{"formula": "HfTiO4", "sg": "P21", "case": "(001) surface, 5.0 Å film", "xc": "MS2", "remark": "doubtful: it includes the strain energy of another functional's geometry", "surface energy γ [J/m²]": 2.5}
{"formula": "monoclinic ordered Ta0.5Nb0.5Ga3(010) surface", "sg": "C2/m", "case": "5.7 Å thin film", "xc": "PET-OMAD-S (machine-learned potential)", "surface energy γ [J/m²]": 1.6}
{"formula": "CrMnTe2", "sg": "P-3m1", "case": "(10-10) surface, 14.2 Å film", "xc": "DFT-PBEsol", "surface energy γ [J/m²]": 0.6}
{"formula": "rhombohedral WTeO6(10-10) surface", "sg": "R-3", "case": "5.9 Å thin film", "xc": "PET-OMAD-S (machine-learned potential)", "surface energy γ [J/m²]": 0.7}
{"formula": "trigonal Rb2SnF6(10-10) surface", "sg": "P-3m1", "case": "16.1 Å thin film", "xc": "DFT-PBEsol", "remark": "doubtful: it includes the strain energy of another functional's geometry", "surface energy γ [J/m²]": 0.2}
{"formula": "TaCo2Cu", "sg": "P3m1", "case": "(11-20) surface, 5.3 Å film", "xc": "DFT-PBE", "remark": "doubtful: it includes the strain energy of another functional's geometry", "surface energy γ [J/m²]": 1.9}
{"formula": "cubic NaIn(001) surface", "sg": "Fd-3m", "case": "5.6 Å thin film", "xc": "DFT (LDA)", "remark": "doubtful: it includes the strain energy of another functional's geometry", "surface energy γ [J/m²]": 0.6}
{"formula": "beta-CsCl(001) surface", "case": "3.4 Å thin film", "xc": "DFT-PBE", "surface energy γ [J/m²]": 0.1}
{"formula": "CoAg2Cu", "sg": "C2/m", "case": "(010) surface, 8.0 Å film", "xc": "EAM (force field)", "surface energy γ [J/m²]": 1.3}
{"formula": "hexagonal PdNiSi(10-10) surface", "sg": "P-62m", "case": "21.1 Å thin film", "xc": "DFT-PBEsol", "surface energy γ [J/m²]": 2.1}
{"formula": "NiAs-type PtSn(10-10) surface", "sg": "P6_3/mmc", "case": "10.7 Å thin film", "xc": "WC", "remark": "doubtful: it includes the strain energy of another functional's geometry", "surface energy γ [J/m²]": 1.1}
{"formula": "cubic Cu2O(111) surface", "sg": "Pn-3m", "case": "10.0 Å thin film", "xc": "DFT-PBEsol", "remark": "doubtful: it includes the strain energy of another functional's geometry", "surface energy γ [J/m²]": 0.9}
{"formula": "tetragonal ordered In0.5Al0.5N(110) surface", "sg": "I-42d", "case": "10.0 Å thin film", "xc": "DFT-PBEsol", "surface energy γ [J/m²]": 1.9}
{"formula": "chalcopyrite MgGeAs2(110) surface", "case": "8.4 Å thin film", "xc": "DFT-PBEsol", "surface energy γ [J/m²]": 0.7}
{"formula": "MnP-type CrP(100) surface", "case": "8.0 Å thin film", "xc": "SevenNet-l3i5 (machine-learned potential)", "surface energy γ [J/m²]": 2.5}
{"formula": "orthorhombic In3NPAs(100) surface", "sg": "Imm2", "case": "6.0 Å thin film", "xc": "SevenNet-0 (machine-learned potential)", "surface energy γ [J/m²]": 0.5}